First-principles data

Within r²SCAN+rVV10, a single Ag adatom at a close-packed step of Ir(100) (remark: this method missed its lab check on metal adatoms) is found to have an adatom adsorption energy at the lower step edge, referenced to the isolated atom (negative if bound) of -3.746 eV.

an adsorbed Pt monomer at a type-B step (triangular microfacet) on Ag(111) was studied in RPBE (remark: the same calculation in r2SCAN+rVV10 missed its lab check on metal adatoms; the adatom is metastable, as it's lower once it enters or rearranges the surface), where its adatom adsorption energy at the lower step edge, referenced to the isolated atom (negative if bound) equals -3.970 eV.

a single Au adatom at a close-packed step of Rh(100) was studied in r²SCAN+rVV10 (remark: this method missed its lab check on metal adatoms; the program warned about an electronic state; the slab's magnetism may be an artefact), where its adatom adsorption energy at the lower step edge, referenced to the isolated atom (negative if bound) equals -4.217 eV.

a single In adatom at a close-packed step of Mo(110) was studied in DFT-PBEsol (remark: the same calculation in r2SCAN+rVV10 missed its lab check on metal adatoms), where its adatom adsorption energy at the lower step edge, referenced to the isolated atom (negative if bound) equals -4.071 eV.

an adsorbed Al monomer at a type-B step (triangular microfacet) on Au(111) was studied in DFT-PBEsol (remark: the same calculation in r2SCAN+rVV10 missed its lab check on metal adatoms; the adatom is metastable, as it's lower once it enters or rearranges the surface), where its adatom adsorption energy at the lower step edge, referenced to the isolated atom (negative if bound) equals -4.644 eV.

a single platinum adatom at an A-type step, with its square microfacet, on Ti(0001) was studied in RPBE (remark: the same calculation in r2SCAN+rVV10 missed its lab check on metal adatoms), where its adatom adsorption energy at the lower step edge, referenced to the isolated atom (negative if bound) equals -7.024 eV.

a single silver adatom at an A-type step, with its square microfacet, on Ru(0001) was studied in DFT-PBEsol (remark: the same calculation in r2SCAN+rVV10 missed its lab check on metal adatoms), where its adatom adsorption energy at the lower step edge, referenced to the isolated atom (negative if bound) equals -3.553 eV.

Within r²SCAN+rVV10, a single chromium adatom at an A-type step, with its square microfacet, on Ni(111) (remark: this method missed its lab check on metal adatoms) is found to have an adatom adsorption energy at the lower step edge, referenced to the isolated atom (negative if bound) of -3.476 eV.

Within r²SCAN+rVV10, a single silver adatom at an A-type step, with its square microfacet, on Zn(0001) (remark: this method missed its lab check on metal adatoms) is found to have an adatom adsorption energy at the lower step edge, referenced to the isolated atom (negative if bound) of -2.863 eV.

a single Nb adatom at a close-packed step of W(110) was studied in DFT-PBEsol (remark: the same calculation in r2SCAN+rVV10 missed its lab check on metal adatoms), where its adatom adsorption energy at the lower step edge, referenced to the isolated atom (negative if bound) equals -7.988 eV.

a single W adatom at an A step (with a square microfacet) of Os(0001) was studied in RPBE (remark: the same calculation in r2SCAN+rVV10 missed its lab check on metal adatoms), where its adatom adsorption energy at the lower step edge, referenced to the isolated atom (negative if bound) equals -7.675 eV.

Within DFT-PBEsol, a single W adatom at a close-packed step of Pd(100) (remark: the same calculation in r2SCAN+rVV10 missed its lab check on metal adatoms; the adatom is metastable, as it's lower once it enters or rearranges the surface) is found to have an adatom adsorption energy at the lower step edge, referenced to the isolated atom (negative if bound) of -8.111 eV.

a single Ir adatom at a B step (with a triangular microfacet) of Zr(0001) was studied in DFT-PBEsol (remark: the same calculation in r2SCAN+rVV10 missed its lab check on metal adatoms), where its adatom adsorption energy at the lower step edge, referenced to the isolated atom (negative if bound) equals -9.591 eV.

Within r²SCAN+rVV10, a single Al adatom at an A step (with a square microfacet), with W in every second site of its edge, of Al(111) (remark: this method missed its lab check on metal adatoms; the adatom is metastable, as it's lower once it enters or rearranges the surface; probably depends on the cell's size; the slab's magnetism may be an artefact; the added element's arrangement is assumed) is found to have an adatom adsorption energy at the lower step edge, referenced to the isolated atom (negative if bound) of -4.206 eV.

Within DFT-PBEsol, a single W adatom at a close-packed step of V(110) (remark: the same calculation in r2SCAN+rVV10 missed its lab check on metal adatoms; the adatom is metastable, as it's lower once it enters or rearranges the surface) is found to have an adatom adsorption energy at the lower step edge, referenced to the isolated atom (negative if bound) of -8.269 eV.